{"formula": "amorphous In-Zn-O with In:Zn = 1:3", "case": "O atom (bonded to 3 In and 1 Zn; 3.85 Å from the defect) at interstitial H (charge -1; as a hydroxyl; nearest metals Zn at 2.2 Å, Zn at 2.4 Å, Zn at 2.4 Å, Zn at 2.4 Å and Zn at 2.4 Å)", "xc": "HSE06 on r²SCAN geometries", "remark": "such values missed their lab check; a learned potential made the glass; it may ionize in a larger cell; metals trap two of the electrons, and in HSE06 such forms are almost never as stable as charge +1", "¹⁷O QCC (C_Q) [MHz]": 2.26}
{"formula": "amorphous Ga-Zn-O with Ga:Zn = 5:1", "case": "O atom (bonded to 4 Ga; 3.13 Å from the defect) at an O vacancy (charge 0; the missing O was bonded to 3 Ga; nearest metals Ga at 1.5 Å, Ga at 1.9 Å, Ga at 2.5 Å, Ga at 3.1 Å and Ga at 3.5 Å)", "xc": "DFT-r2SCAN", "remark": "such values missed their lab check; a learned potential made the glass", "¹⁷O QCC (C_Q) [MHz]": 2.43, "quadrupole asymmetry parameter η": 0.13}
{"formula": "tungsten", "sg": "Im-3m, No. 229", "case": "interstitial B (B_{i}) diffusion", "xc": "DFT-r2SCAN", "remark": "this method missed its lab check on diffusivities", "migration energy for three-dimensional diffusion excluding zero-point energy [eV]": 1.72, "zero-point-corrected energy barrier to three-dimensional migration [eV]": 1.68}
{"formula": "amorphous InGaZnO4 (cooled at 3 K/ps)", "case": "24 Zn atoms, defect-free, quenched sample 7", "xc": "r²SCAN with semicore states", "remark": "such values missed their lab check; a learned potential made the glass", "site-averaged absolute value of C_Q for ⁶⁷Zn (all Zn sites) [MHz]": 21.9, "mean absolute ⁶⁷Zn C_Q of the 21 ZnO4 sites [MHz]": 22.8, "mean absolute ⁶⁷Zn C_Q of the 3 ZnO5 sites [MHz]": 15.6}
{"formula": "CH3CHCH2(ad) → CH2CHCH2(ad) + H(ad) on Co/Si-terminated CoSi(100) precovered with 15.4 × 10¹⁴ Si atoms/cm²", "case": "lateral cell area: 1.17 nm²", "xc": "harmonic transition-state theory on rev-vdW-DF2", "remark": "this method missed its lab check on clean surfaces' barriers; the surface itself rearranges; the layer rearranges into a higher form than its reference, and a lower one may exist; the barrier may be too high, as the path starts above the reactants' lowest state", "log10 of the site-normalized backward rate constant in s⁻¹ at unit coverages, 300 °C": -1.0}
{"formula": "hydrogenated amorphous silicon carbide (SiC:H) with 42% H (modelled as Si40C44H60)", "case": "reaction Si-Si + NH3 → Si-NH2 + H-Si of one molecule with one Si-Si bond, at one 2.47 Å bond picked for a low transition state, with the attacked Si bonded to 3 C and 1 Si, and the leaving Si to 3 C and 1 Si at angles of 101°, 110° and 119° to the bond, with the molecule beside it, before it reacts", "xc": "r²SCAN+rVV10", "remark": "the glass is a bond-switching model", "Bader effective charge of the Si being attacked [e]": 2.23, "net atomic charge of the leaving Si from Bader analysis [e]": 1.83, "partial charge (Bader) on the molecule's N [e]": -1.32, "q_Bader(transferred H) [e]": 0.42}
{"formula": "titanium monosilicide", "sg": "Pnma, No. 62", "case": "freestanding 1.3 nm thick membrane with (100) surface orientation, made, 16 atomic layers thick, terminated on each side by Ti 0.86 Å above the next Si plane before relaxation, current in the [001] direction at 300 K", "xc": "PBEsol on rescaled r²SCAN geometries", "remark": "not checked against measurements; very sensitive to the Fermi level", "ballistic conductance normalised to width [G₀/nm]": 3.52, "Sharvin conductance per unit area [×10¹⁵ S/m²]": 0.211, "ballistic conductance per unit area normalised by its bulk value": 0.858, "(σ/τ)/(σ/τ)_bulk at equal constant τ": 0.484}
{"formula": "I2 La2 Te1", "sg": "R-3m, No. 166", "case": "after r2SCAN structural relaxation", "xc": "LAK + Boltzmann transport with a constant mean free path", "remark": "not checked against measurements; without dispersion, so weakly bound layers or chains may lie too far apart", "Δρ⊥/ρ0 (orbital, averaged over three axes, Bλ = 100 T·nm) [%]": 2.6, "Δρ⊥/ρ0 (orbital, averaged over three axes, Bλ = 1000 T·nm) [%]": 91, "orbital contribution to the longitudinal magnetoresistance at Bλ = 100 T nm, averaged over x, y and z [%]": 4.1, "orbital contribution to the longitudinal magnetoresistance at Bλ = 1000 T nm, averaged over x, y and z [%]": 110}